Simulation summary

Compound, Space group, Theory, Remark, Result, lab value
CAS2, "P-3c1, #165", DFT (r2SCAN), -, high-frequency dielectric constant 2.53; lattice contribution to the static dielectric constant 3.62; refractive index 1.59; birefringence magnitude 0.006; R (below E_g) 0.052; α_e 13.4 Å³ per formula unit, "CaAl2Si2O8 (anorthite, P-1): refractive index 1.59 (at 589 nm, average index), size of the birefringence 0.013 (single crystal, at 589 nm)"
Mg6TiO8, "Fm-3m, #225", DFT (r2SCAN), -, high-frequency dielectric constant 3.31; lattice contribution to the static dielectric constant 8.63; refractive index 1.82; birefringence magnitude 0.000; R (below E_g) 0.084; α_e 15.5 Å³ per formula unit, -
C4H6CoO6, P21/c, hybrid DFT (HSE06), -, high-frequency dielectric constant 2.59; refractive index 1.61; birefringence magnitude 0.077; R (below E_g) 0.055; α_e 12.2 Å³ per formula unit, -
BaCa6O(PO4)4, "R-3m, #166", hybrid DFT (HSE06), -, high-frequency dielectric constant 2.80; refractive index 1.67; birefringence magnitude 0.001; R (below E_g) 0.063; α_e 32.6 Å³ per formula unit, -
potassium trichloronickelate(II), "P63cm, #185", r2SCAN+U and HSE06, -, high-frequency dielectric constant 2.88; lattice contribution to the static dielectric constant 5.75; refractive index 1.70; birefringence magnitude 0.101; R (below E_g) 0.067; α_e 11.1 Å³ per formula unit, -
BiGaSnO5, "C2/c, #15", hybrid DFT (HSE06), -, high-frequency dielectric constant 4.50; refractive index 2.12; birefringence magnitude 0.120; R (below E_g) 0.129; α_e 13.7 Å³ per formula unit, -
InNbB2O6, "Pmn21, #31", DFT (r2SCAN), has imaginary modes, high-frequency dielectric constant 3.95; lattice contribution to the static dielectric constant 17.6; refractive index 1.99; birefringence magnitude 0.049; R (below E_g) 0.109; α_e 16.7 Å³ per formula unit, -
AuV3O9, C2/c, hybrid DFT (HSE06), -, high-frequency dielectric constant 4.04; refractive index 2.01; birefringence magnitude 0.216; R (below E_g) 0.112; α_e 25.7 Å³ per formula unit, -
SrZn2Ti2O7, Imm2, DFT (r2SCAN), -, high-frequency dielectric constant 4.49; lattice contribution to the static dielectric constant 14.1; refractive index 2.12; birefringence magnitude 0.209; R (below E_g) 0.129; α_e 18.7 Å³ per formula unit, -
SrYAgTe2Se, "Cmcm, #63", hybrid DFT (HSE06), -, high-frequency dielectric constant 7.48; refractive index 2.73; birefringence magnitude 0.069; R (below E_g) 0.216; α_e 27.9 Å³ per formula unit, -
Magnéli phase tetravanadium heptoxide, -, hybrid DFT (HSE06), -, high-frequency dielectric constant 6.64; refractive index 2.58; birefringence magnitude 0.354; R (below E_g) 0.194; α_e 17.4 Å³ per formula unit, -
BaSrNi2O6, P-6m2, r2SCAN+U, has imaginary modes, "high-frequency dielectric constant 5.54; refractive index 2.35; birefringence magnitude 0.695; R (below E_g) 0.163; α_e 18.1 Å³ per formula unit; ω_LO,max 675 cm^-1", -
HfVO4, "P2/c, #13", r2SCAN+U and HSE06, -, high-frequency dielectric constant 5.36; lattice contribution to the static dielectric constant 17.9; refractive index 2.31; birefringence magnitude 0.150; R (below E_g) 0.157; α_e 8.72 Å³ per formula unit, -
Bi2ZrO5, "Pnma, #62", hybrid DFT (HSE06), -, high-frequency dielectric constant 6.28; refractive index 2.51; birefringence magnitude 0.174; R (below E_g) 0.185; α_e 16.3 Å³ per formula unit, -
Ag3PSe4, "P-43n, #218", hybrid DFT (HSE06), -, high-frequency dielectric constant 7.33; refractive index 2.71; birefringence magnitude 0.000; R (below E_g) 0.212; α_e 31.0 Å³ per formula unit, -
BiCuPtS3, P212121, DFT (r2SCAN), -, high-frequency dielectric constant 17.2; lattice contribution to the static dielectric constant 10.5; refractive index 4.15; birefringence magnitude 0.275; R (below E_g) 0.374; α_e 24.4 Å³ per formula unit, -
SrCa2ZnSe4, "Cmcm, #63", hybrid DFT (HSE06), -, high-frequency dielectric constant 5.23; refractive index 2.29; birefringence magnitude 0.035; R (below E_g) 0.153; α_e 28.9 Å³ per formula unit, -
LiTaO2, "P63/mmc, #194", DFT (r2SCAN), -, high-frequency dielectric constant 7.37; lattice contribution to the static dielectric constant 6.69; refractive index 2.71; birefringence magnitude 1.156; R (below E_g) 0.213; α_e 6.15 Å³ per formula unit, -
calcium pyrovanadate, "P-1, #2", DFT (r2SCAN), -, high-frequency dielectric constant 3.78; lattice contribution to the static dielectric constant 9.84; refractive index 1.94; birefringence magnitude 0.192; R (below E_g) 0.103; α_e 16.6 Å³ per formula unit, -
Ba2AgO2F, "R-3m, #166", hybrid DFT (HSE06), -, high-frequency dielectric constant 3.22; refractive index 1.80; birefringence magnitude 0.066; R (below E_g) 0.081; α_e 13.8 Å³ per formula unit, -
Ba4In2O7, "Cmcm, #63", r2SCAN and r2SCAN+rVV10, has imaginary modes, "high-frequency dielectric constant 4.09; refractive index 2.02; birefringence magnitude 0.014; R (below E_g) 0.114; α_e 29.4 Å³ per formula unit; ω_LO,max 686 cm^-1", -
AgCuIn2Sn2S8, Imm2, DFT (r2SCAN), -, high-frequency dielectric constant 8.22; lattice contribution to the static dielectric constant 5.43; refractive index 2.87; birefringence magnitude 0.026; R (below E_g) 0.233; α_e 51.3 Å³ per formula unit, -
Mg2SnGeN4, "Pmn21, #31", DFT (r2SCAN), -, high-frequency dielectric constant 5.12; lattice contribution to the static dielectric constant 4.05; refractive index 2.26; birefringence magnitude 0.154; R (below E_g) 0.150; α_e 14.1 Å³ per formula unit, -
Ba(C2H2O4)(C2O4)·2H2O, C2/c, hybrid DFT (HSE06), -, high-frequency dielectric constant 2.49; refractive index 1.58; birefringence magnitude 0.078; R (below E_g) 0.050; α_e 16.6 Å³ per formula unit, -